- 3R-niobium disulfide, 2D form, 3 layers: PBE+D3(BJ) electron work function 6.07 eV
- (11-20)-oriented rhombohedral PdAu surface (R-3m), 8.4 Å film: GGA-PBE electron work function 5.05 eV
- (010)-oriented orthorhombic BaPd2SbBi surface (Pmm2), 17.1 Å film: GGA-PBEsol electron work function 3.54 eV
- (100)-oriented orthorhombic TiNiSi surface (Pnma), 6.1 Å film: GGA-PBEsol electron work function 4.66 eV
- (010)-oriented monoclinic AuCu3Sn4 surface (C2/m), 4.3 Å film: LDA electron work function 4.59 eV
- (010)-oriented monoclinic ordered In0.5Ga0.5Sb surface (Cm), 5.8 Å film: GGA-PBEsol electron work function 4.37 eV
- trigonal Hf3SnSe8 (P-3m1), 2D form, 1 layer: LDA (remark: doubtful) electron work function 5.86 eV
- B2 AuZn (Pm-3m), (110) surface, 13.5 Å film: WC electron work function 4.97 eV
- (110)-oriented cubic NiCu2 surface (Fm-3m), 5.6 Å film: LDA electron work function 5.23 eV
- (001)-oriented delta-titanium nitride surface, 8.5 Å film: GGA-PBE electron work function 2.81 eV [observed: TiN (Fm-3m): work function 3.75 eV]
- α-MoSi2 (I4/mmm), (001) surface, 3.9 Å film: vdW-DF-cx electron work function 4.51 eV [observed: MoSi2 (I4/mmm): work function 4.73 eV]
- (11-20)-oriented hexagonal titanium monosulfide surface (P-6m2), 9.7 Å film: GGA-PBEsol electron work function 3.64 eV